Relaxed structures from a DFT study of the aqueous cleavage of the Ti-O bond of Ti(OH)F2-OTi(OH)3 (a cluster model of TiO2) by H2O2 (keeping its O-O bond); 3 further explicit waters

They can include metastable forms and fragments. Learned potentials proposed many of the starting structures.

The reactants' complex (2 F, 12 H, 10 O and 2 Ti atoms, singlet), relaxed in B3LYP-D4 in a continuum of water:
26
pbc="F F F"
O 1.788 -2.293 -1.986
Ti 0.571 -1.257 -1.147
O 0.221 -2.015 0.484
O -0.996 -1.104 -2.093
O 1.196 0.411 -0.812
Ti 0.707 2.091 -0.275
O -1.035 2.472 -0.357
F 1.241 2.917 -1.834
F 1.804 3.167 0.718
O 3.198 -0.623 1.1
O 2.156 -0.822 2.072
O -2.753 0.457 -0.739
O -1.767 -0.492 1.608
O 0.325 1.223 1.68
H 2.598 -2.004 -2.437
H -0.546 -1.618 0.972
H -1.232 -1.636 -2.87
H -1.742 1.782 -0.515
H 2.761 -0.065 0.421
H 1.528 -1.435 1.608
H -2.252 -0.138 -1.351
H -3.643 0.562 -1.108
H -2.323 -0.191 0.849
H -2.368 -0.656 2.35
H -0.488 0.653 1.708
H 1.051 0.615 1.955

The products' complex (2 F, 12 H, 10 O and 2 Ti atoms, singlet), relaxed in B3LYP-D4 in a continuum of water:
26
pbc="F F F"
O -0.083 2.86 0.502
Ti -1.468 1.63 0.375
O -1.162 0.274 1.563
O -3.072 2.374 0.784
O -1.42 0.965 -1.288
Ti 2.388 -0.266 -0.193
O 1.406 -2.021 -0.914
F 1.428 -0.553 1.363
F 1.911 0.398 -1.82
O 3.862 -1.372 -0.308
O 4.19 -0.04 0.146
O -1.151 -1.711 -1.5
O -2.49 -2.043 0.799
O 2.337 1.767 0.482
H -0.139 3.615 1.11
H -0.241 -0.069 1.616
H -3.79 2.561 0.158
H 0.432 -1.93 -1.143
H 1.487 -2.807 -0.351
H -1.694 -1.968 -0.704
H -1.502 -2.212 -2.253
H -2.203 -2.782 1.357
H 2.945 2.367 0.022
H -2.073 -1.242 1.194
H -1.335 -0.009 -1.477
H 1.44 2.213 0.479

An intermediate (2 F, 12 H, 10 O and 2 Ti atoms, singlet), relaxed in B3LYP-D4 in a continuum of water:
26
pbc="F F F"
O 2.443 0.679 1.44
Ti 0.721 0.56 0.799
O 0.361 2.32 0.223
O -1.416 0.144 0.676
O 0.974 -0.111 -0.806
Ti 0.115 -0.358 -2.493
O -0.043 1.256 2.792
F -0.044 0.081 -4.287
F 1.39 -1.655 -2.942
O -1.146 -1.701 -2.151
O -1.702 -0.373 -1.922
O 0.074 1.786 -2.351
O -0.88 -2.981 0.288
O 0.513 -1.325 1.783
H -0.157 2.954 0.741
H 2.637 0.974 2.344
H -1.67 -0.041 -0.272
H -0.024 0.584 3.493
H 0.4 2.036 3.162
H -0.6 2.272 -2.85
H 0.087 2.144 -1.416
H -1.99 0.862 0.984
H 1.361 -1.741 2.006
H -0.965 -2.544 -0.595
H -0.433 -3.823 0.112
H -0.007 -2 1.242

An intermediate (2 F, 12 H, 10 O and 2 Ti atoms, singlet), relaxed in B3LYP-D4 in a continuum of water:
26
pbc="F F F"
O 1.934 -0.293 2.023
Ti 0.291 -0.301 1.168
O -0.239 1.504 1.215
O -1.701 -0.925 0.615
O 0.741 -0.33 -0.509
Ti 0.126 0.105 -2.314
O 1.979 1.453 -2.269
F 1.463 -0.961 -3.132
F -0.257 1.035 -3.886
O -0.975 -1.391 -2.565
O -1.713 -0.325 -1.923
O -0.487 2.013 -1.369
O 0.296 -2.457 1.505
O -0.737 -0.449 3.18
H -0.664 1.924 1.977
H 1.991 -0.367 2.988
H -1.837 -0.697 -0.359
H 1.781 2.399 -2.354
H 2.595 1.244 -2.989
H -1.393 2.265 -1.604
H -0.472 1.949 -0.371
H -2.434 -0.532 1.112
H -0.552 0.273 3.801
H -0.331 -2.968 0.967
H 1.157 -2.899 1.423
H -0.563 -1.269 3.671

An intermediate (2 F, 12 H, 10 O and 2 Ti atoms, singlet), relaxed in B3LYP-D4 in a continuum of water:
26
pbc="F F F"
O -0.472 -1.461 -1.396
Ti -1.789 -0.14 -1.451
O -2.677 -0.161 -3.024
O -2.923 -0.343 -0.007
O -0.865 1.337 -1.165
Ti 0.636 2.153 -0.369
O 1.556 0.321 -0.862
F 2.417 2.619 -0.15
F 0.357 3.693 -1.331
O -0.129 2.787 1.209
O 0.471 1.514 1.56
O 0.339 -2.225 1.202
O 2.847 -0.868 1.173
O -1.205 -0.205 2.125
H -0.37 -2.131 -2.092
H -2.629 0.482 -3.75
H -3.707 -0.916 -0.017
H 0.935 -0.406 -1.116
H 2.136 -0.062 -0.15
H -0.33 0.81 1.777
H 1.238 -1.837 1.251
H 3.033 -0.3 1.938
H 0.062 -2.07 0.273
H 3.671 -1.355 1.009
H -0.663 -1.011 1.899
H -1.939 -0.225 1.465

An intermediate (2 F, 12 H, 10 O and 2 Ti atoms, singlet), relaxed in B3LYP-D4 in a continuum of water:
26
pbc="F F F"
O 1.849 -0.475 2.049
Ti 0.232 -0.237 1.159
O 0.056 1.65 1.173
O -1.681 -0.553 0.771
O 0.735 -0.271 -0.552
Ti 0.063 0.075 -2.278
O 1.975 1.201 -2.652
F -0.556 0.978 -3.791
F 1.104 -1.17 -3.199
O -1.239 -1.3 -2.274
O -1.88 -0.174 -1.639
O -0.236 2.084 -1.413
O 0.137 -2.45 1.361
O -0.61 -0.293 3.256
H -0.426 2.087 1.891
H 1.962 -1.026 2.838
H -1.872 -0.392 -0.565
H 2.781 0.674 -2.53
H 2.076 1.979 -2.08
H -1.084 2.489 -1.652
H -0.203 2.058 -0.412
H -2.177 -1.291 1.154
H -1.506 0.063 3.373
H -0.426 -2.911 0.718
H 0.995 -2.904 1.341
H -0.069 0.109 3.954

An intermediate (2 F, 12 H, 10 O and 2 Ti atoms, singlet), relaxed in B3LYP-D4 in a continuum of water:
26
pbc="F F F"
O 0.797 2.44 -2.878
Ti 0.401 1.337 -1.475
O -1.287 0.663 -1.702
O 0.517 2.191 0.087
O 1.543 -0.104 -1.437
Ti 1.913 -1.68 -0.697
O 2.05 -1.562 1.136
F 3.713 -1.733 -1.039
F 1.595 -3.138 -1.735
O -1.15 -2.013 -1.238
O -0.182 -1.984 -0.181
O 1.022 0.705 2.239
O -1.322 -0.641 1.666
O -3.08 1.05 0.309
H 1.387 3.208 -2.797
H -1.989 0.852 -1.027
H 0.74 1.721 0.941
H 1.914 -2.326 1.721
H -1.2 -1.055 -1.516
H -0.631 -1.441 0.578
H 1.521 -0.089 1.922
H 1.461 1.009 3.048
H -0.604 -0.072 2.022
H -1.964 -0.026 1.244
H -3.176 1.959 0.635
H -3.987 0.73 0.174

An intermediate (2 F, 12 H, 10 O and 2 Ti atoms, singlet), relaxed in B3LYP-D4 in a continuum of water:
26
pbc="F F F"
O 2.177 2.395 0.878
Ti 1.258 1.457 -0.404
O -0.479 2.172 -0.175
O 0.439 0.06 -1.953
O 0.812 -0.062 0.745
Ti -0.324 -1.284 1.234
O -0.965 -1.702 -0.544
F -0.585 -0.846 3.017
F 0.701 -2.767 1.485
O -2.911 0.018 -0.16
O -2.005 0.38 0.897
O 3.028 0.146 -0.784
O -2.261 -2.529 1.747
O 1.828 2.405 -1.865
H 2.091 2.185 1.821
H 3.219 -0.467 -0.056
H -0.115 0.494 -2.62
H -1.243 -2.603 -0.769
H -0.119 -0.665 -1.556
H -1.477 1.149 0.489
H -0.868 2.701 -0.888
H 3.859 0.615 -0.962
H -2.589 -2.347 2.643
H -3.001 -2.318 1.155
H -2.38 -0.709 -0.59
H 1.912 2.121 -2.787

The products' complex (2 F, 12 H, 10 O and 2 Ti atoms, singlet), relaxed in B3LYP-D4 in a continuum of water:
26
pbc="F F F"
O -3.34 1.972 -0.391
Ti -1.64 1.713 -1.003
O -0.751 2.067 0.618
O -1.756 -0.113 -1.368
O -1.653 3.037 -2.266
Ti 1.568 -1.427 0.968
O 1.071 -3.398 0.196
F 1.054 -2.002 2.651
F 1.466 -0.854 -0.838
O 3.258 -2.216 0.893
O 3.303 -0.854 1.351
O 0.431 1.384 -1.743
O -0.627 -1.402 0.723
O 1.17 0.565 1.562
H -3.814 1.405 0.237
H -1.3 2.361 1.362
H -1.323 -0.488 -2.152
H 0.136 -3.626 0.329
H 1.589 -4.152 0.522
H 0.866 0.567 -1.393
H 1.057 2.112 -1.601
H -1.137 -1.152 1.508
H 1.937 1.155 1.616
H -1.045 -0.935 -0.049
H -0.935 3.173 -2.903
H 0.415 1.108 1.17

The reactants' complex (2 F, 12 H, 10 O and 2 Ti atoms, singlet), relaxed in B3LYP-D4 in a continuum of water:
26
pbc="F F F"
O -0.245 3.41 -1.51
Ti -0.665 1.873 -0.598
O -1.949 1.184 -1.767
O -1.755 2.042 0.87
O 0.435 0.391 -0.717
Ti 1.134 -0.982 0.182
O 1.931 0.091 1.476
F 2.613 -1.364 -0.851
F -0.402 -1.446 1.181
O -2.792 -1.456 -0.065
O -2.319 -1.431 -1.425
O 1.009 2.527 0.786
O 1.873 -2.797 1.261
O 0.201 -2.433 -1.186
H 0.418 4.029 -1.164
H -2.771 1.668 -1.951
H -1.502 2.559 1.65
H 2.44 -0.257 2.224
H -1.954 -1.451 0.459
H -2.21 -0.45 -1.605
H 0.792 3.141 1.505
H 1.422 1.729 1.209
H 1.528 -2.959 2.154
H 2.834 -2.92 1.317
H 0.663 -2.538 -2.033
H -0.727 -2.158 -1.404

The reactants' complex (2 F, 12 H, 10 O and 2 Ti atoms, singlet), relaxed in B3LYP-D4 in a continuum of water:
26
pbc="F F F"
O 0.597 0.535 -2.167
Ti -0.041 1.493 -0.685
O -1.834 1.309 -0.158
O 2.163 -1.256 -1.03
O 0.647 0.37 0.527
Ti 1.432 -1.232 1.026
O 0.576 -1.339 2.669
F 3.039 -0.554 1.564
F 2.027 -2.996 0.978
O -2.035 -0.541 2.556
O -2.409 -0.855 1.199
O 0.77 3.082 -0.243
O -0.877 2.819 -2.343
O -0.325 -2.145 0.087
H 0.707 0.939 -3.041
H -2.545 1.794 -0.605
H 2.189 -2.118 -1.471
H 1.635 -0.639 -1.616
H -1.082 -0.826 2.603
H -2.257 0.012 0.708
H 1.335 3.128 0.545
H 0.646 -2.142 3.21
H -1.504 2.397 -2.953
H -1.314 3.634 -2.044
H -0.377 -3.105 0.216
H -1.162 -1.765 0.468

A reactant or product on its own (2 F, 2 H, 3 O and 1 Ti atoms, singlet), relaxed in B3LYP-D4 in a continuum of water:
8
pbc="F F F"
O -0.467 -0.186 -1.732
O 0.348 0.818 -1.059
Ti 0.027 -0.372 0.341
O 0.939 0.519 1.576
F 0.817 -1.974 0.155
F -1.676 -0.466 0.911
H -1.321 0.266 -1.9
H 1.333 1.397 1.707
